{"formula": "monoclinic C2N4O4Te3", "sg": "C2/c, No. 15", "xc": "r2SCAN+D3(BJ)", "volume [Å³ per atom]": 17.6}
{"formula": "trigonal Ti3IrCo2 intermetallic", "sg": "P-3m1, No. 164", "case": "+1% uniaxial strain parallel to [1-100]", "xc": "MACE-MPA-0 (machine-learned potential)", "energy relative to the unstrained cell [meV/atom]": 0.509, "uniaxial stress, positive in tension [GPa]": 1.167}
{"formula": "monoclinic Ti5Au7 intermetallic", "sg": "C2/m, No. 12", "xc": "PBEsol", "net moment [μB per atom]": 0.06}
{"formula": "tetragonal PtNi8 intermetallic", "sg": "I4/mmm, No. 139", "case": "FM", "xc": "r²SCAN", "lattice constant a [Å]": 7.520, "lattice constant c [Å]": 3.546, "density [g/cm³]": 11.01, "mean distance to the nearest neighbour [Å]": 2.447}